Relaxed structures from a DFT study of Zn on Si's site near the interface of amorphous SiO2 on amorphous InGaZnO4

They can include metastable forms and reference structures, such as a clean host or a free molecule. Learned potentials proposed many of the starting structures, and made any amorphous part.

A periodic cell (Ga20In20O150Si34Zn21), relaxed in r2SCAN:
245
Lattice="11 0 0 0 11 0 0 0 26.3236" pbc="T T T"
O 6.896 4.551 0.064
Si 9.323 10.081 0.09
O 4.756 10.31 0.072
O 7.629 9.974 0.156
O 9.767 0.561 0.389
O 6.731 1.901 0.43
O 1.551 7.5 0.528
Zn 8.857 2.157 0.621
O 4.643 3.77 0.592
Zn 0.457 5.804 0.594
Ga 6.296 0.161 0.731
O 2.171 2.528 0.737
O 2.105 10.449 0.82
In 5.413 5.821 0.944
O 9.553 6.051 0.998
O 6.654 7.494 1.161
O 10.004 9.065 1.186
In 8.646 7.592 1.919
Ga 0.936 8.745 1.908
Zn 3.015 3.902 1.989
In 1.927 1.028 2.206
O 9.07 3.243 2.193
O 1.083 4.759 2.202
O 6.091 10.793 2.496
O 4.327 5.428 2.696
Zn 4.655 9.39 2.701
O 2.742 8.477 2.83
Ga 10.714 3.632 2.869
O 10.979 7.498 3.088
O 6.035 2.866 3.165
O 0.758 10.261 3.155
O 0.472 2.032 3.324
O 3.547 10.952 3.319
O 3.171 2.555 3.448
Zn 7.891 2.503 3.499
O 8.187 8.563 3.696
Ga 5.59 4.532 3.79
Zn 3.697 7.018 3.753
O 7.048 5.654 3.923
Zn 0.822 5.933 3.919
Zn 7.441 10.309 3.868
In 5.068 1.229 4.01
Ga 2.287 9.864 4.146
O 8.59 0.841 4.246
O 5.17 8.241 4.259
O 10.387 4.548 4.503
In 10.677 0.63 4.666
In 9.998 8.211 4.797
O 2.45 6.162 4.943
Zn 6.87 7.428 4.888
Ga 2.6 2.232 5.183
O 6.2 10.915 5.282
O 1.789 0.582 5.398
In 8.427 4.945 5.384
O 4.806 4.597 5.452
O 7.325 3.153 5.578
O 2.7 9.042 5.7
O 10.557 9.877 5.795
O 4.303 1.913 5.93
O 8.65 6.962 5.862
Zn 5.072 9.355 5.963
O 0.251 7.032 6.09
O 1.894 3.595 6.243
O 10.146 1.881 6.31
Zn 10.909 3.673 6.327
Ga 3.192 4.987 6.279
In 7.958 1.234 6.376
Ga 1.965 7.545 6.494
Ga 5.661 3.498 6.735
O 6.247 7.97 6.918
O 9.48 4.775 7.29
In 2.046 10.512 7.255
O 3.197 6.455 7.403
Ga 10.026 6.644 7.469
O 6.185 1.84 7.629
O 4.284 10.158 7.581
O 8.145 10.516 7.555
Ga 4.564 0.975 7.699
O 6.59 4.919 7.659
Zn 10.033 9.857 7.679
O 4.027 3.941 7.905
Ga 7.527 8.809 7.954
Zn 5.425 6.59 8.121
O 2.8 1.288 8.223
O 1.626 8.625 8.154
Zn 10.425 1.682 8.329
O 9.244 8.124 8.287
O 0.366 0.006 8.456
O 8.55 2.218 8.456
Ga 2.463 3.059 8.506
Ga 7.983 4.035 8.6
O 0.618 3.264 8.742
O 0.414 6.156 8.709
Ga 6.926 1.421 9.427
In 2.298 6.982 9.372
O 4.392 7.635 9.47
Ga 10.794 4.696 9.615
O 5.113 0.699 9.699
O 6.872 9.039 9.677
In 4.793 9.611 9.763
O 6.714 3.264 9.918
Zn 4.957 4.158 9.886
O 8.959 4.955 9.905
Zn 0.975 9.678 9.971
O 3.23 3.061 10.277
O 3.429 5.599 10.529
O 6.204 5.943 10.527
O 2.868 10.155 10.743
O 10.314 10.295 10.796
O 7.735 0.654 10.923
In 3.212 1.151 10.994
In 8.393 9.529 11.007
O 1.424 8.029 11.074
Ga 7.913 5.862 11.21
O 0.579 4.992 11.255
Ga 4.734 6.744 11.29
O 9.797 2.543 11.366
Zn 2.416 4.29 11.539
O 8.952 7.328 11.64
Ga 10.558 0.891 11.714
In 7.773 2.684 11.822
O 1.271 1.571 11.914
O 4.709 8.523 12.004
O 5.722 2.61 12.286
In 0.15 6.916 12.28
Zn 10.704 3.793 12.556
O 7.696 4.67 12.611
In 2.672 8.936 12.738
O 4.4 5.676 13
O 7.575 9.387 12.991
O 3.643 1.261 13.078
O 9.92 0.08 13.315
Si 5.173 1.663 13.514
O 2.321 4.162 13.472
O 2.128 6.898 13.451
Ga 5.742 9.159 13.478
O 5.928 0.207 13.564
O 10.366 5.457 13.564
O 10.448 8.444 13.579
Zn 7.894 0.219 13.652
Zn 8.553 7.747 13.652
In 5.962 4.438 13.795
O 1.39 10.241 13.763
Si 3.008 5.601 13.919
O 6.577 7.346 13.914
In 1.838 1.919 13.965
O 8.223 2.1 13.977
Si 10.83 9.929 14.07
O 10.857 2.691 14.158
O 4.158 9.204 14.532
O 5.276 2.714 14.741
Si 9.441 2.578 14.949
O 6.173 6.3 14.871
Si 9.911 5.447 15.106
O 8.982 6.749 15.338
O 9.05 4.094 15.447
O 3.37 5.57 15.506
O 10.334 10.076 15.622
O 2.213 1.738 15.905
O 0.183 5.489 16.084
Si 4.261 9.621 16.122
O 9.671 1.594 16.211
O 5.418 10.749 16.214
Zn 7.471 6.478 16.337
O 7.912 10.744 16.548
Si 9.512 0.036 16.626
O 2.93 10.296 16.748
O 4.842 8.368 16.945
O 4.579 3.879 17.113
Si 3.513 5.087 17.059
Si 2.588 0.86 17.169
Si 6.527 0.232 17.269
O 6.401 1.84 17.438
O 2.056 4.647 17.638
Si 0.613 5.381 17.624
O 6.627 6.499 17.883
O 3.867 1.478 17.974
Si 5.041 2.585 17.961
O 4.017 6.249 18.067
Si 5.269 7.294 18.095
O 10.014 10.754 18.122
O 1.381 0.868 18.249
O 0.713 6.9 18.204
O 10.52 4.56 18.498
O 6.365 10.537 18.728
Si 10.994 0.682 19.022
O 10.156 2.05 19.247
O 5.392 3.091 19.465
O 5.544 8.127 19.478
O 2.613 8.209 19.578
Si 1.23 7.367 19.655
Si 10.321 3.561 19.759
Si 5.775 9.665 19.951
O 0.169 8.334 20.42
O 4.278 10.077 20.447
O 0.264 10.985 20.441
O 3.104 3.876 20.47
O 1.491 6.035 20.523
O 0.619 3.572 20.701
Si 4.692 3.835 20.699
O 9.069 4.031 20.695
O 5.149 5.387 20.85
Si 3.3 8.871 20.9
Si 1.798 4.567 21.093
Si 0.558 9.659 21.296
O 6.693 9.84 21.265
O 3.996 7.691 21.787
O 2.107 9.541 21.754
O 4.992 3.038 22.069
Si 4.963 6.429 22.073
Si 8.814 3.926 22.29
O 6.448 6.946 22.394
O 7.563 2.961 22.58
O 1.923 4.736 22.691
O 10.742 9.764 22.66
Si 6.703 10.363 22.815
O 8.846 8.007 22.858
O 6.023 0.826 22.962
Si 6.11 2.425 23.05
O 10.165 3.426 23.019
O 8.499 5.377 23.005
Si 7.804 6.843 23.218
O 8.281 10.581 23.162
O 4.366 5.583 23.35
Si 9.385 9.439 23.419
O 6.028 9.329 23.835
Si 2.916 5.072 23.906
O 5.786 2.924 24.559
Si 10.57 3.445 24.592
O 2.352 6.354 24.74
O 0.741 2.36 24.838
O 2.97 3.707 24.794
O 7.524 6.879 24.828
O 9.705 9.384 24.996
O 2.997 0.935 25.138
O 2.837 9.095 25.088
O 10.902 4.939 25.183
O 9.135 3.177 25.343
Si 2.252 2.381 25.442
In 6.177 8.453 25.645
In 8.702 5.27 25.652
Si 2.752 7.585 25.719
Si 3.157 10.486 25.906
Si 5.956 3.225 26.136
O 4.304 7.286 26.202

A periodic cell (Ga20In20O150Si34Zn21, charge +1, net moment 1 μB), relaxed in r2SCAN:
245
Lattice="11 0 0 0 11 0 0 0 26.3236" pbc="T T T"
O 6.877 4.543 0.01
Si 9.327 10.081 0.085
O 4.753 10.294 0.089
O 7.632 9.965 0.153
O 9.768 0.553 0.425
O 6.739 1.897 0.449
O 1.554 7.488 0.52
Zn 8.86 2.154 0.63
O 4.645 3.751 0.603
Zn 0.454 5.8 0.583
Ga 6.303 0.155 0.729
O 2.164 2.514 0.741
O 2.096 10.425 0.823
In 5.411 5.809 0.923
O 9.547 6.045 0.992
O 6.63 7.497 1.17
O 10.011 9.048 1.167
In 8.631 7.592 1.895
Ga 0.943 8.748 1.885
Zn 3.03 3.89 1.976
In 1.931 1.017 2.203
O 9.092 3.252 2.196
O 1.103 4.761 2.195
O 6.098 10.796 2.497
O 4.343 5.428 2.695
Zn 4.664 9.388 2.676
O 2.757 8.47 2.821
Ga 10.739 3.636 2.865
O 0.007 7.503 3.085
O 6.054 2.872 3.181
O 0.763 10.256 3.161
O 0.502 2.043 3.341
O 3.553 10.95 3.318
O 3.194 2.555 3.446
Zn 7.908 2.511 3.488
Zn 3.718 7.017 3.742
O 8.203 8.565 3.683
Ga 5.609 4.543 3.786
Zn 7.46 10.316 3.85
O 7.069 5.664 3.919
Zn 0.862 5.942 3.889
In 5.075 1.232 4.001
Ga 2.301 9.846 4.132
O 8.602 0.852 4.239
O 5.181 8.253 4.255
O 10.421 4.563 4.501
In 10.689 0.631 4.658
In 10.02 8.214 4.782
Zn 6.889 7.44 4.865
O 2.468 6.174 4.956
Ga 2.6 2.232 5.17
O 6.23 10.932 5.28
O 1.79 0.586 5.409
In 8.463 4.961 5.364
O 4.832 4.611 5.457
O 7.355 3.179 5.596
O 2.699 9.052 5.704
O 10.495 9.896 5.799
O 4.301 1.91 5.929
O 8.672 6.972 5.865
Zn 5.097 9.376 5.938
O 0.272 7.063 6.111
O 10.16 1.891 6.301
O 1.916 3.594 6.254
Zn 10.926 3.683 6.307
Ga 3.212 4.985 6.271
In 7.971 1.232 6.356
Ga 1.993 7.547 6.498
Ga 5.7 3.518 6.732
O 6.259 7.987 6.904
O 9.502 4.788 7.297
In 2.063 10.522 7.251
O 3.244 6.459 7.408
Ga 10.041 6.662 7.471
O 6.203 1.855 7.612
O 4.305 10.167 7.565
O 8.111 10.556 7.633
Ga 4.582 0.989 7.672
O 6.591 4.932 7.699
Zn 10.015 9.889 7.685
O 4.05 3.954 7.91
Zn 5.378 6.601 8.032
Ga 7.533 8.808 7.954
O 1.685 8.632 8.181
O 2.829 1.284 8.27
Zn 10.458 1.696 8.304
O 9.255 8.141 8.296
O 8.58 2.219 8.448
O 0.382 0.008 8.452
Ga 2.491 3.068 8.5
Ga 8.014 4.036 8.585
O 0.649 3.267 8.749
O 0.439 6.174 8.726
Ga 6.974 1.393 9.379
In 2.333 6.975 9.388
O 4.438 7.625 9.488
Ga 10.824 4.699 9.608
O 5.155 0.694 9.684
O 6.875 8.995 9.686
In 4.809 9.618 9.712
O 6.756 3.238 9.914
Zn 5.01 4.168 9.873
O 8.988 4.944 9.909
Zn 0.997 9.656 9.942
O 3.272 3.089 10.279
O 3.446 5.639 10.62
O 6.217 5.875 10.631
O 2.913 10.146 10.753
O 10.331 10.257 10.779
O 7.755 0.624 10.911
In 3.239 1.156 10.938
In 8.398 9.517 10.982
O 1.461 8.041 11.092
Ga 7.958 5.834 11.212
O 9.838 2.526 11.337
O 0.606 4.974 11.26
Ga 4.777 6.783 11.293
Zn 2.448 4.277 11.563
O 8.987 7.313 11.638
Ga 10.583 0.867 11.66
In 7.817 2.642 11.771
O 1.294 1.548 11.882
O 4.756 8.511 12.078
O 5.748 2.592 12.274
In 0.24 6.882 12.292
Zn 10.737 3.771 12.55
O 7.768 4.622 12.618
In 2.678 8.967 12.736
O 3.665 1.238 13.048
O 7.562 9.329 13.016
O 4.486 5.688 13.14
O 9.925 0.067 13.274
Si 5.17 1.664 13.506
O 2.36 4.161 13.486
O 2.18 6.889 13.459
Ga 5.691 9.331 13.51
O 5.967 0.229 13.586
Zn 7.946 0.191 13.638
O 10.373 5.462 13.557
Zn 8.668 7.804 13.558
O 10.545 8.451 13.577
In 5.995 4.341 13.667
O 1.396 10.326 13.784
In 1.818 1.803 13.946
O 8.217 2.083 13.937
O 6.64 6.766 13.883
Si 3.032 5.585 13.969
Si 10.845 9.957 14.07
O 10.852 2.679 14.153
O 4.032 9.33 14.502
O 5.287 2.716 14.731
O 6.203 7.725 14.71
Si 9.421 2.578 14.918
Si 9.861 5.442 15.075
O 8.908 6.773 15.229
O 9 4.096 15.394
O 3.358 5.583 15.562
O 10.288 10.09 15.603
O 2.257 1.859 15.881
O 0.065 5.544 16.117
Si 4.088 9.66 16.115
O 9.623 1.605 16.194
O 5.357 10.661 16.24
Zn 7.531 6.792 16.365
O 7.863 10.738 16.5
Si 9.461 0.05 16.613
O 2.781 10.389 16.709
O 4.479 8.351 16.954
O 4.498 3.833 17.144
Si 3.425 5.03 17.099
Si 2.508 0.952 17.16
Si 6.479 0.194 17.26
O 6.324 1.797 17.425
O 6.317 6.428 17.528
O 1.946 4.583 17.607
Si 0.529 5.36 17.643
O 3.798 1.457 18.021
Si 4.986 2.551 17.991
Si 5.058 7.282 18.028
O 9.95 10.767 18.111
O 1.252 1.008 18.174
O 3.871 6.18 18.155
O 0.664 6.869 18.231
O 10.43 4.539 18.507
O 6.382 10.489 18.713
Si 10.922 0.709 19.013
O 10.044 2.038 19.304
O 5.573 8.069 19.365
O 5.375 3.058 19.482
O 2.587 8.171 19.58
Si 1.198 7.34 19.675
Si 10.259 3.554 19.787
Si 5.773 9.597 19.915
O 0.146 8.326 20.424
O 4.274 10.013 20.386
O 0.292 10.971 20.385
O 3.085 3.874 20.456
O 1.449 6.015 20.551
O 0.593 3.549 20.679
Si 4.671 3.816 20.708
O 9.035 4.062 20.735
O 5.154 5.361 20.852
Si 3.283 8.841 20.892
Si 1.771 4.538 21.095
O 6.67 9.751 21.243
Si 0.551 9.661 21.277
O 2.1 9.529 21.743
O 4.01 7.67 21.762
O 4.954 3.023 22.083
Si 4.965 6.403 22.075
Si 8.787 3.918 22.329
O 6.451 6.916 22.402
O 7.529 2.959 22.603
O 10.721 9.793 22.629
O 1.908 4.687 22.694
Si 6.679 10.326 22.781
O 6.001 0.794 22.885
O 8.852 7.995 22.864
Si 6.078 2.389 23.044
O 10.149 3.403 23.027
O 8.492 5.363 23.072
O 8.252 10.561 23.126
Si 7.802 6.842 23.241
O 4.349 5.564 23.345
Si 9.377 9.444 23.402
O 6.003 9.316 23.825
Si 2.9 5.052 23.903
O 5.749 2.838 24.568
Si 10.569 3.424 24.598
O 2.336 6.346 24.72
O 0.74 2.339 24.838
O 2.964 3.699 24.808
O 7.522 6.9 24.849
O 9.71 9.42 24.976
O 2.997 0.919 25.149
O 2.837 9.085 25.083
O 10.905 4.919 25.184
Si 2.248 2.366 25.445
O 9.135 3.16 25.351
In 8.702 5.258 25.64
In 6.161 8.453 25.643
Si 2.747 7.569 25.703
Si 3.154 10.468 25.91
Si 5.948 3.201 26.129
O 4.299 7.265 26.181

A periodic cell (Ga20In20O150Si34Zn21), relaxed in r2SCAN:
245
Lattice="11 0 0 0 11 0 0 0 26.3236" pbc="T T T"
O 6.873 4.551 0.021
O 7.622 9.976 0.142
Si 9.317 10.08 0.066
O 4.756 10.313 0.057
O 9.765 0.558 0.363
O 6.729 1.903 0.449
O 1.546 7.509 0.523
Zn 8.857 2.148 0.619
O 4.635 3.769 0.596
Zn 0.46 5.81 0.558
Ga 6.291 0.161 0.733
O 2.165 2.531 0.725
O 2.111 10.45 0.829
In 5.403 5.82 0.937
O 9.557 6.066 0.967
O 6.638 7.495 1.151
O 10.001 9.066 1.162
In 8.637 7.59 1.898
Ga 0.928 8.753 1.903
Zn 3.016 3.903 1.984
O 9.063 3.294 2.142
In 1.945 1.039 2.202
O 1.097 4.781 2.17
O 6.081 10.789 2.497
O 4.316 5.443 2.694
Zn 4.656 9.392 2.718
Ga 10.712 3.661 2.822
O 2.737 8.483 2.835
O 10.967 7.527 3.089
O 6.002 2.878 3.15
O 0.743 10.256 3.174
O 0.452 2.046 3.261
O 3.554 10.952 3.343
O 3.162 2.535 3.425
Zn 7.873 2.583 3.453
O 8.163 8.566 3.657
Ga 5.587 4.548 3.788
Zn 3.694 7.024 3.764
Zn 7.488 10.339 3.824
O 7.039 5.682 3.895
Zn 0.837 5.962 3.872
In 5.081 1.234 4.036
Ga 2.286 9.869 4.148
O 8.571 0.916 4.16
O 5.155 8.258 4.29
O 10.368 4.62 4.425
In 10.653 0.654 4.608
In 9.972 8.252 4.788
Zn 6.872 7.452 4.873
O 2.424 6.203 4.958
Ga 2.572 2.212 5.162
O 6.279 10.926 5.287
O 1.73 0.569 5.409
O 4.801 4.605 5.442
In 8.422 4.977 5.367
O 7.334 3.193 5.532
O 2.652 9.075 5.721
O 10.087 10.015 5.775
O 4.242 1.836 5.933
O 8.64 6.982 5.852
Zn 5.124 9.387 5.973
O 1.841 3.628 6.086
O 0.238 7.177 6.123
O 10.162 1.942 6.217
Zn 10.907 3.737 6.203
In 7.982 1.253 6.303
Ga 3.161 4.969 6.265
Ga 1.98 7.562 6.513
Ga 5.651 3.537 6.758
O 6.261 8 6.945
O 9.537 4.81 7.245
In 2.122 10.555 7.287
O 3.208 6.466 7.402
Ga 10.016 6.694 7.467
O 6.209 1.889 7.559
O 4.303 10.16 7.575
O 6.614 4.923 7.668
Zn 9.96 9.976 7.719
Ga 4.628 0.973 7.751
O 3.966 3.963 7.788
O 7.939 10.692 7.864
Zn 5.377 6.534 8.045
Ga 7.492 8.836 8.035
Zn 10.557 1.786 8.213
O 9.24 8.217 8.248
O 1.702 8.667 8.215
O 8.66 2.216 8.338
O 0.386 0.054 8.38
O 2.877 1.3 8.384
Ga 2.582 3.101 8.624
Ga 8.006 3.984 8.566
O 0.413 6.224 8.72
O 0.74 3.312 8.789
Ga 7.164 1.17 9.237
In 2.333 6.996 9.397
O 4.491 7.537 9.507
Ga 10.817 4.734 9.588
O 5.262 0.619 9.651
O 8.968 4.989 9.812
O 6.904 8.887 9.786
In 4.854 9.545 9.802
O 6.889 3.064 9.866
Zn 1.016 9.642 9.939
O 3.385 3.112 10.38
Zn 5.234 3.832 10.471
O 10.373 10.261 10.735
O 3.248 5.725 10.752
O 6.152 5.651 10.81
O 2.956 10.127 10.756
O 7.826 0.516 10.88
In 3.246 1.128 10.973
O 1.451 8.06 11.116
In 8.469 9.438 11.06
Ga 7.973 5.789 11.206
O 9.854 2.495 11.271
O 0.489 4.97 11.292
Ga 4.721 6.683 11.358
Ga 10.624 0.865 11.642
Zn 2.322 4.272 11.581
O 8.982 7.289 11.599
In 7.836 2.478 11.736
O 1.33 1.554 11.868
O 4.762 8.466 12.057
O 5.75 2.678 12.197
In 0.25 6.892 12.325
Zn 10.406 3.879 12.546
O 7.978 4.475 12.525
In 2.695 8.934 12.753
O 3.673 1.377 13.069
O 4.47 5.631 13.149
O 7.587 9.316 13.071
O 9.932 0.071 13.234
O 5.954 0.272 13.509
Si 5.209 1.742 13.475
O 2.316 4.167 13.517
O 2.179 6.883 13.499
O 10.482 8.457 13.547
Ga 5.733 9.204 13.524
O 10.314 5.548 13.621
Zn 8.634 7.688 13.609
Zn 7.928 0.153 13.701
In 6.184 4.496 13.692
O 6.892 6.59 13.735
O 1.4 10.269 13.744
In 1.815 2.011 13.923
O 8.21 2.049 13.949
Si 3.04 5.574 13.986
Si 10.844 9.952 14.029
O 10.798 2.738 14.103
O 4.072 9.337 14.491
O 6.157 7.571 14.59
O 5.422 2.821 14.665
Si 9.398 2.605 14.916
Si 9.835 5.487 15.159
O 8.948 4.122 15.383
O 9 6.847 15.432
O 3.347 5.574 15.582
O 10.307 10.124 15.57
O 2.228 1.875 15.868
O 0.117 5.418 16.117
Zn 7.319 6.99 16.135
Si 4.12 9.675 16.097
O 9.643 1.637 16.194
O 5.38 10.689 16.223
O 7.883 10.763 16.484
Si 9.486 0.071 16.585
O 2.806 10.404 16.681
O 4.514 8.38 16.96
Si 2.515 0.961 17.131
O 4.533 3.848 17.148
Si 3.449 5.037 17.114
Si 6.499 0.206 17.248
O 6.347 1.807 17.433
O 6.373 6.483 17.533
Si 0.559 5.327 17.649
O 1.989 4.57 17.664
O 3.809 1.47 17.987
Si 5.003 2.557 17.985
Si 5.095 7.29 18.022
O 9.97 10.772 18.085
O 1.279 0.999 18.176
O 3.897 6.198 18.157
O 0.678 6.853 18.206
O 10.457 4.528 18.529
O 6.388 10.491 18.699
Si 10.94 0.7 18.997
O 10.064 2.025 19.31
O 5.563 8.076 19.385
O 5.37 3.041 19.492
Si 1.204 7.333 19.648
O 2.582 8.184 19.56
Si 10.267 3.542 19.795
Si 5.772 9.607 19.904
O 0.148 8.307 20.411
O 4.272 10.027 20.381
O 0.291 10.953 20.371
O 3.079 3.853 20.477
O 1.468 6.011 20.527
O 0.587 3.548 20.708
Si 4.667 3.804 20.713
O 9.026 4.04 20.728
O 5.143 5.351 20.85
Si 3.284 8.845 20.871
Si 1.77 4.542 21.096
O 6.667 9.775 21.235
Si 0.55 9.643 21.262
O 4.002 7.671 21.746
O 2.098 9.522 21.731
O 4.954 3.02 22.092
Si 4.957 6.407 22.06
Si 8.781 3.91 22.321
O 6.446 6.917 22.382
O 7.528 2.948 22.606
O 10.72 9.775 22.616
O 1.899 4.722 22.693
O 8.845 7.987 22.844
Si 6.678 10.327 22.778
O 5.998 0.792 22.91
O 10.143 3.402 23.019
Si 6.077 2.389 23.055
O 8.481 5.358 23.053
O 8.255 10.557 23.119
Si 7.793 6.837 23.225
O 4.345 5.581 23.341
Si 9.373 9.432 23.388
O 6.008 9.303 23.811
Si 2.897 5.071 23.901
O 5.749 2.853 24.573
Si 10.563 3.432 24.588
O 2.335 6.358 24.732
O 0.737 2.35 24.826
O 2.962 3.709 24.792
O 7.514 6.895 24.831
O 9.696 9.394 24.965
O 2.99 0.932 25.133
O 2.828 9.1 25.084
O 10.9 4.928 25.166
O 9.129 3.17 25.342
Si 2.246 2.38 25.435
In 8.692 5.261 25.639
In 6.16 8.457 25.639
Si 2.743 7.588 25.711
Si 3.154 10.487 25.905
Si 5.942 3.212 26.137
O 4.293 7.283 26.189

A periodic cell (Ga20In20O150Si34Zn21, charge -2), relaxed in r2SCAN:
245
Lattice="11 0 0 0 11 0 0 0 26.3236" pbc="T T T"
O 4.792 10.327 0.02
Si 9.322 10.081 0.093
O 7.631 9.979 0.173
O 9.767 0.563 0.375
O 6.75 1.907 0.417
O 1.571 7.499 0.519
Zn 8.873 2.164 0.639
O 4.664 3.759 0.572
Zn 0.47 5.801 0.597
Ga 6.301 0.172 0.744
O 2.197 2.526 0.739
O 2.16 10.47 0.823
In 5.43 5.807 0.943
O 9.566 6.058 0.979
O 6.69 7.465 1.128
O 10.016 9.058 1.169
In 8.665 7.582 1.937
Ga 0.952 8.727 1.939
Zn 3.016 3.913 2.016
In 1.95 1.022 2.227
O 9.068 3.275 2.187
O 1.086 4.758 2.187
O 6.078 10.801 2.502
O 4.347 5.424 2.69
O 2.74 8.481 2.845
Zn 4.652 9.404 2.771
Ga 10.721 3.64 2.875
O 10.96 7.492 3.088
O 6.022 2.881 3.178
O 0.766 10.259 3.151
O 0.453 2.02 3.29
O 3.154 2.543 3.446
O 3.547 10.946 3.386
Zn 7.884 2.554 3.507
O 8.179 8.59 3.675
Ga 5.611 4.555 3.82
Zn 3.695 7.023 3.784
O 7.076 5.67 3.904
Zn 7.462 10.342 3.879
Zn 0.81 5.941 3.959
In 5.078 1.241 4.054
O 8.586 0.895 4.233
Ga 2.262 9.86 4.197
O 5.166 8.243 4.292
O 10.404 4.547 4.506
In 10.665 0.67 4.688
In 9.975 8.223 4.808
O 2.466 6.099 4.888
Zn 6.875 7.437 4.929
Ga 2.593 2.215 5.194
O 6.236 10.937 5.293
O 1.766 0.571 5.416
In 8.465 4.969 5.405
O 4.841 4.659 5.485
O 7.323 3.217 5.586
O 2.612 8.991 5.732
O 8.635 6.974 5.84
O 10.465 9.916 5.775
O 4.285 1.925 5.929
Zn 5.106 9.349 6.013
O 0.204 7.027 6.083
O 1.906 3.574 6.241
O 10.127 1.935 6.315
Ga 3.178 5.002 6.265
In 7.958 1.304 6.391
Zn 10.936 3.714 6.408
Ga 1.851 7.577 6.637
Ga 5.686 3.608 6.813
O 6.336 8.022 6.91
O 9.508 4.825 7.313
In 2.083 10.535 7.312
O 2.791 6.276 7.486
Ga 10.04 6.68 7.537
O 4.248 10.244 7.487
O 6.186 1.923 7.631
O 8.153 10.628 7.611
Ga 4.575 1.025 7.708
O 6.673 4.982 7.743
Zn 10.05 9.936 7.691
O 4.072 3.994 7.902
Ga 7.549 8.915 7.954
O 9.256 8.205 8.245
O 1.57 8.673 8.213
O 2.814 1.357 8.283
O 0.374 0.092 8.432
Zn 10.421 1.745 8.371
O 8.546 2.262 8.485
Ga 2.491 3.15 8.495
Zn 5.784 6.653 8.47
O 0.633 3.354 8.694
Ga 8.002 4.046 8.696
O 0.362 6.299 8.843
O 4.36 7.757 9.024
Ga 6.898 1.446 9.447
In 2.451 7.008 9.486
Ga 10.834 4.762 9.648
O 5.122 0.669 9.653
O 6.896 9.039 9.686
In 4.792 9.554 9.825
O 6.669 3.288 9.982
Zn 4.967 4.299 9.984
O 8.998 4.943 9.964
Zn 0.936 9.626 9.968
O 3.237 3.148 10.273
O 6.304 6.12 10.573
O 2.821 10.151 10.597
O 3.69 5.744 10.737
In 3.095 1.159 10.818
O 10.31 10.317 10.759
O 7.713 0.661 10.91
In 8.402 9.555 11.04
O 1.442 8.021 11.116
O 0.661 4.973 11.27
Ga 7.98 5.811 11.328
O 9.789 2.526 11.371
Zn 2.528 4.402 11.569
O 9.035 7.295 11.645
Ga 10.559 0.885 11.745
O 1.259 1.596 11.864
In 7.776 2.633 11.883
O 4.655 8.539 11.899
Ga 5.119 6.628 11.963
In 0.194 6.87 12.332
O 5.754 2.443 12.484
Zn 10.789 3.745 12.566
O 7.625 4.581 12.64
In 2.676 8.938 12.722
O 3.575 0.957 12.879
O 7.684 9.408 13.021
O 4.49 5.349 13.227
O 9.907 0.034 13.307
O 2.239 6.789 13.377
Ga 5.76 9.073 13.425
Si 5.029 1.364 13.501
O 2.278 4.075 13.482
O 6.32 7.272 13.477
O 10.406 5.393 13.582
Zn 8.524 7.737 13.58
O 10.516 8.403 13.614
O 5.897 10.99 13.561
O 1.379 10.266 13.727
Zn 7.877 0.164 13.829
In 1.911 1.856 13.943
Si 3.015 5.477 13.97
O 8.181 2.051 14.074
O 10.848 2.53 14.078
In 5.99 3.924 14.133
Si 10.834 9.907 14.071
O 4.087 9.101 14.49
O 4.834 2.217 14.824
Si 9.489 2.526 14.961
Si 9.802 5.465 15.09
O 8.741 6.666 15.147
O 9.172 4.021 15.471
Zn 6.774 6.532 15.45
O 3.258 5.59 15.552
O 10.33 10.05 15.63
O 6.263 4.822 15.826
O 1.991 2.041 15.945
Si 3.994 9.649 16.04
O 0.045 5.68 16.12
O 9.714 1.552 16.237
O 5.331 10.533 16.257
O 2.691 10.564 16.304
O 7.859 10.784 16.411
Si 9.47 0 16.61
O 6.405 7.811 16.759
Si 2.422 0.988 17.055
Si 3.551 5.124 17.069
Si 6.46 0.149 17.198
O 4.216 3.682 17.163
O 3.946 8.521 17.186
O 6.25 1.752 17.354
Si 0.528 5.515 17.631
Si 5.188 7.6 17.739
O 2.063 5.032 17.758
Si 4.895 2.463 17.92
O 4.481 6.144 17.908
O 3.74 1.325 17.965
O 9.88 10.717 18.145
O 1.242 0.848 18.165
O 0.422 6.987 18.325
O 10.559 4.508 18.477
O 6.439 10.547 18.709
Si 10.898 0.653 18.999
O 10.077 2.023 19.276
O 5.676 8.079 19.256
O 5.302 2.983 19.424
O 2.517 8.079 19.599
Si 10.335 3.536 19.739
Si 1.075 7.353 19.735
Si 5.823 9.584 19.844
O 4.297 9.947 20.304
O 0.259 10.986 20.424
O 3.111 4.002 20.462
O 1.291 6.01 20.601
O 0.106 8.361 20.552
O 0.644 3.486 20.683
Si 4.694 3.802 20.653
O 9.107 4.057 20.694
O 5.284 5.307 20.837
Si 3.298 8.796 20.825
Si 1.752 4.558 21.098
O 6.673 9.751 21.217
Si 0.588 9.703 21.329
O 4.038 7.623 21.693
O 2.16 9.547 21.707
O 4.96 2.988 22.031
Si 5.015 6.378 22.017
Si 8.823 3.932 22.277
O 6.479 6.936 22.383
O 7.544 2.993 22.551
O 1.903 4.698 22.702
O 10.813 9.835 22.725
Si 6.722 10.328 22.743
O 8.901 8.015 22.828
O 6.053 0.801 22.874
Si 6.101 2.4 23
O 10.159 3.408 23.021
O 8.533 5.386 23.001
O 8.306 10.573 23.059
Si 7.845 6.86 23.197
O 4.371 5.553 23.292
Si 9.416 9.459 23.395
O 6.081 9.322 23.813
Si 2.925 5.069 23.882
O 5.778 2.86 24.526
Si 10.585 3.45 24.59
O 2.385 6.37 24.707
O 0.762 2.372 24.838
O 2.988 3.72 24.797
O 7.57 6.909 24.805
O 9.668 9.401 24.982
O 3.012 0.945 25.119
O 2.854 9.104 25.085
O 10.92 4.95 25.163
Si 2.273 2.392 25.447
O 9.16 3.182 25.357
In 8.717 5.282 25.635
In 6.203 8.459 25.638
Si 2.773 7.588 25.711
Si 3.186 10.499 25.896
Si 5.963 3.214 26.095
O 4.326 7.285 26.19
O 6.891 4.556 26.298
